## HfSi8Ti2Zr (Cm, No. 8), at 8 GPa
DFT-PBE results
longest Zr–neighbour distance in the first coordination sphere: 2.953 Å
volume change: -5.472 %